- Zr3Ta2Ga2Si (Cmcm): r2SCAN volume 18.4 Å³ per atom
- Ruddlesden–Popper Sr3V2O7: HSE06 volume 12.5 Å³ per atom
- SrBiCrTcO6 (R3): r2SCAN volume 12.2 Å³ per atom
- NbF4 (I4/mmm): r²SCAN+rVV10 volume 13.1 Å³ per atom
- Fe21Al2B6 (Fm-3m): r2SCAN volume 10.5 Å³ per atom
- Ca2PdSi (Pmc21), no spin: r2SCAN volume 23.6 Å³ per atom
- SnWSe5 (P3): r²SCAN+rVV10 volume 24.1 Å³ per atom
- Ni2TeS2 (P-3): r²SCAN+rVV10 volume 18.1 Å³ per atom
- W2O5 (C2/c): r²SCAN+U volume 11.8 Å³ per atom
- YBiIn2O6 (P21/m): r²SCAN+rVV10 volume 13.2 Å³ per atom
- PdZrF8 (P-1): r²SCAN+rVV10 volume 12.6 Å³ per atom
- Zr7Mn2Ru2AlO2 (Imm2): r2SCAN volume 16.4 Å³ per atom
- BaMoSe4 (P4/nbm): r2SCAN volume 34.6 Å³ per atom
- Ni3VO5 (Cm): r²SCAN+U volume 10.0 Å³ per atom
- BaCoInO4 (P63): r²SCAN+U volume 17.2 Å³ per atom
- InWN3 (R-3m): r2SCAN volume 18.3 Å³ per atom